Calculated properties

Compound; Space group; System; Functional; Remark; Result
cubic TiVFeCo; F-43m; niobium dopant on a titanium site, substitution level 1/8; r²SCAN+rVV10; doubtful; "average DOS within approximately ±0.4 eV of the Fermi level 0.764 states/eV per atom; spin polarization P close to the Fermi level 57.90 %; total spin moment ms of the cell 15.51 μ_B; maximum local spin moment 1.641 μ_B"
Zr5GaIn2; I4/mcm; -; PET-OMat-S (machine-learned potential); -; volume per atom 22 Å3/atom
rhombohedral HfTeH2; R3m; (11-20) face, 8.9-Å-thick slab; hybrid DFT (HSE06); -; "film thickness t from the outermost nuclear positions 8.053 Å; shortest interatomic contact 1.877 Å"
A15 Cr3Ge; -; iron dopant on a germanium site, substitution level 1/8; DFT (r2SCAN); -; energy of substitution 1.0 eV
monoclinic Y5TiN6; C2/m; oxygen dopant on a nitrogen site (site 1 of 2), substitution level 1/18; hybrid DFT (HSE06); -; energy of substitution -2.7 eV
Sc2NiGa; P4/mmm; (110) surface, 6.8 Å film; DFT (r2SCAN); doubtful; average DOS within approximately ±0.2 eV of the Fermi level 0.648 states/eV per atom
trigonal SnSi11; P31m; -; HSEsol; -; "theoretical largest gap near EF 0.808 eV; theoretical highest occupied to lowest unoccupied eigenvalue gap 0.808 eV"
tetragonal VW2GeSi5; I4mm; neutral silicon antisite on the germanium site, cell size N_atoms = 36; DFT-PBEsol; -; average DOS within approximately ±0.4 eV of the Fermi level 0.262 states/eV per atom
trigonal Ti2SiMoC4; P3m1; lead dopant on a silicon site (site 1 of 2), substitution level 1/6; vdW-DF2; -; average DOS within approximately ±0.4 eV of the Fermi level 0.397 states/eV per atom
rhombohedral WSn3S4Se4; R3m; neutral vacancy on the sulfur sublattice (next to 3 Sn), cell size N_atoms = 48; hybrid DFT (HSE06); -; average DOS within approximately ±0.4 eV of the Fermi level 0.181 states/eV per atom
monoclinic ordered GaTe0.375Se0.625; Cm; sheet, layer count 2; HSE06+D3; -; theoretical Eg (direct) 2.024 eV
cubic NaSr4B3N6; Im-3m; -; DFT-PBEsol; -; "Hill shear modulus 43.19 GPa; Young's modulus (Voigt–Reuss–Hill average) 109.6 GPa; elastic constant C11 160.2 GPa; elastic constant C12 38.13 GPa; elastic constant C44 34.17 GPa; Voigt-Reuss-Hill Poisson ratio ν_VRH 0.268"
Li2WO4-IV; C2/c; (001) surface, 12.5 Å film; sX-LDA; -; electron affinity (EA) 3.5 eV
Eu2PBr; R-3m; (10-10) surface, 4.9 Å film; DFT-PBEsol; -; theoretical VBM–CBM gap 0.0 eV
orthorhombic Nb3V2W3; Cmmm; -; rVV10; -; volume per atom 17 Å3/atom
hexagonal TaWCo4; P6_3mc; -; PET-OMat-S (machine-learned potential); -; bulk modulus B 227 GPa
hexagonal ZrAgCu; P-6m2; neutral zirconium antisite on the silver site, 36-atom simulation cell, with respect to the elemental phases; PET-OMat-S (machine-learned potential); -; defect formation enthalpy ΔHf 1.0 eV
monoclinic HfZr2PtSe8; P2/m; tellurium dopant on a selenium site (next to 2 Pt and 1 Zr), substitution level 1/16; r²SCAN+D3(BJ); -; "theoretical largest gap near EF 0.742 eV; theoretical highest occupied to lowest unoccupied eigenvalue gap 0.742 eV"
monoclinic MnAlB; P2/m; -; PET-OMat-S (machine-learned potential); -; volume per atom 11 Å3/atom
hexagonal Ru3Rh; P-6m2; cobalt dopant on a rhodium site (site 2 of 2), dopant: Co, 11.1%; DFT (r2SCAN); -; "average DOS within approximately ±0.4 eV of the Fermi level 0.903 states/eV per atom; spin polarization P close to the Fermi level 1.23 %; maximum local spin moment 1.874 μ_B"
sodalite-type Ca4Al6O13; -; phosphorus dopant on an oxygen site (3-fold site), substitution level 1/26; HSE12s; -; "theoretical largest gap near EF 2.618 eV; theoretical highest occupied to lowest unoccupied eigenvalue gap 2.618 eV; total spin moment ms of the cell 1 μ_B; maximum local spin moment 0.455 μ_B"
PrRuSi2; P21/m; (010) surface, 4.1 Å film; PBEsol+SOC; -; surface energy 1.6 J m⁻²
RuPdSi4; R-3m; Al substituting for Si (4-fold site), 25% Al; rMS-RPBEl; -; average DOS within approximately ±0.4 eV of the Fermi level 0.475 states/eV per atom
Cu2Al2SSe3; C2; Co substituting for Cu, 12.5% Co; DFT (r2SCAN); -; "total spin moment ms of the cell 2 μ_B; maximum local spin moment 1.804 μ_B"
trigonal Nb2WSe2Te4; P3m1; neutral vacancy on the niobium sublattice (site 2 of 2), cell size N_atoms = 36; rVV10; -; average DOS within approximately ±0.4 eV of the Fermi level 0.532 states/eV per atom
rhombohedral GaAl6N3P4; R3m; neutral gallium antisite on the aluminum site (site 5 of 6), cell size N_atoms = 42; SCAN; -; theoretical highest occupied to lowest unoccupied eigenvalue gap 0.000 eV
YPt2Si; Pnma; (100) surface, 10.9 Å film; DFT (r2SCAN); -; average DOS within approximately ±0.2 eV of the Fermi level 0.571 states/eV per atom
zinc-blende ZnSe; -; zirconium dopant on a zinc site, substitution level 1/16; SCAN+rVV10; -; "total spin moment ms of the cell 1.926 μ_B; maximum local spin moment 1.148 μ_B"
CsAu2P; Cmcm; (010) surface, 14.4 Å film; hybrid DFT (HSE06); -; ionisation energy 3.5 eV
monoclinic OsRuRh8; P2/m; -; SevenNet-0 (machine-learned potential); -; "Hill shear modulus 57.68 GPa; Young's modulus (Voigt–Reuss–Hill average) 160.8 GPa; maximum zone-centre phonon frequency ω_max of the modelled cell 217.4 cm^-1; mixing energy relative to RuRh4 and OsRh4 in the R-3m structure 1.760 meV/atom; Voigt-Reuss-Hill Poisson ratio ν_VRH 0.394; longitudinal wave speed cL in a polycrystal 5.037 km s⁻¹"
tetragonal Zr3Ni4Bi2Sb2; I-42m; -; hybrid DFT (HSE06); -; volume per atom 21 Å3/atom
hexagonal Eu; P6_3/mmc; (11-20) face, 11.4-Å-thick slab; hybrid DFT (HSE06); -; net spin moment 7.9 μB/atom